{"compound": "spinel MgIn₂O₄", "space_group": "Fd3̄m", "system": "neutral indium vacancy defect, pure-element reservoirs, 28-atom supercell", "method": "r²SCAN", "formation energy [eV]": 8.93}